Simulation summary

1. Ti2Ni2Ga (space group P4/mbm): r2SCAN average interband dielectric loss factor ε″ over the 800–2500 nm band 38